hexagonal SrMg2In3 (space group P63/mmc)
functional: DFT-r2SCAN
reflectivity at 450 nm: 76 %
reflectivity at 550 nm: 77 %
reflectivity at 633 nm: 78 %
reflectivity at 650 nm: 78 %

RhGe4P4 (space group P1)
functional: DFT-r2SCAN
reflectivity at 450 nm: 45 %
reflectivity at 550 nm: 43 %
reflectivity at 633 nm: 36 %
reflectivity at 650 nm: 34 %

BaPdAgIn (space group R3m)
functional: DFT-r2SCAN
reflectivity at 450 nm: 44 %
reflectivity at 550 nm: 53 %
reflectivity at 633 nm: 56 %
reflectivity at 650 nm: 59 %

tetragonal Au5AlBi (space group P4/mmm)
functional: DFT-r2SCAN
reflectivity at 450 nm: 64 %
reflectivity at 550 nm: 73 %
reflectivity at 633 nm: 78 %
reflectivity at 650 nm: 78 %